Calculated properties

crystal & symmetry & method & ΔH_f [eV atom⁻¹] \\
\hline
Mg2NbRh4In & P4/mmm & rVV10 & -0.55 \\